First-principles data

| crystal | symmetry | theory | remark | lowest zone-center optical phonon frequency (negative if imaginary) [cm-1] |
|---|---|---|---|---|
| Ba₂O₆RuZn | Fm3̄m, No. 225 | SevenNet-0 (machine-learned potential) | not the ground state | 83.61 |
| wurtzite zinc telluride | P6₃mc, No. 186 | GGA-PBEsol | - | 44.21 |